Calculated properties

hexagonal Nb2VB6 in P6/mmm, hexagonal | G0W0 from r2SCAN | lifetime of electrons at 2 eV by G0W0 5.1 fs | inelastic mean free path of electrons at 2 eV by G0W0 2.5 nm | inelastic mean free path of electrons at 5 eV by G0W0 1.1 nm | lifetime of holes at 2 eV by G0W0 8.9 fs | inelastic mean free path of holes at 2 eV by G0W0 6.1 nm